{"compound": "GdYCBr₂", "space_group": "P3m1", "method": "r2SCAN+rVV10", "energy above the hull (EAH) [meV atom⁻¹]": 8, "atomization energy per atom [eV/atom]": 5.37, "calculated density [g/cm3]": 5.77}